Simulation summary

[r²SCAN] NbBeCsSe4 (110) [I-4, no. 82]: surface energy = 0.15 J/m²
[r²SCAN] Al6Zr7Sc (11-24) [P-6m2, no. 187]: surface energy = 1.96 J/m²